{"formula": "monoclinic La3Mg2Ag4", "sg": "C2/m", "xc": "r²SCAN", "spectral extent of optical hyperbolicity [eV]": 0.00, "interband ε2 averaged over 800–2500 nm": 49}
{"formula": "orthorhombic Ba2BiSe4", "sg": "Pbam", "xc": "r²SCAN+rVV10", "spectral extent of optical hyperbolicity [eV]": 0.00, "interband ε2 averaged over 800–2500 nm": 7.5}